First-principles data

formula	space group	system	method	specific surface energy [J/m2]
ThFe4Co	P-6m2	(21-32) surface	r2SCAN meta-GGA	2.09